DFT results

Calculations on a Ga atom (neighbours O at 1.82, 1.85, 1.87 and 1.87 Å; nearest metal Ga at 3.02 Å; 4.5 Å from the defect) at an O vacancy holding one H (charge 0; as H on metal; the missing O was bonded to 2 Ga and 1 Zn; nearest metals Ga at 1.8 Å, Zn at 2.0 Å, Ga at 2.2 Å, Ga at 2.6 Å and Ga at 2.8 Å) in gallium zinc oxide (amorphous, 5 Ga per 1 Zn) with HSE06 on r²SCAN geometries (remark: not checked against measurements; a learned potential made the glass; this method's Ga and In couplings were 30 to 70% too small in two measured radicals; the isotropic part lacks core polarization; this form is never the stable one in HSE06) yield an A_iso(⁶⁹Ga) of 71.6 MHz, a ⁶⁹Ga hyperfine tensor principal component with the smallest absolute value of 69.3 MHz, a ⁶⁹Ga hyperfine principal value (intermediate in magnitude) of 69.4 MHz and a largest-magnitude principal value of the ⁶⁹Ga hyperfine tensor of 76.2 MHz.